NiLa₂Ge₃ in Pmm2 was studied in r2SCAN meta-GGA, where its CIELAB lightness L* equals 74, its CIE 1976 a* coordinate equals 3, its CIELAB b* (+ yellow, − blue) equals 2 and its chroma (C*ab) equals 4. Ir₄PrB₄ in P4₂/n was studied in r2SCAN meta-GGA, where its CIELAB lightness L* equals 75, its CIE 1976 a* coordinate equals 0.00, its CIELAB b* (+ yellow, − blue) equals 3 and its chroma (C*ab) equals 3.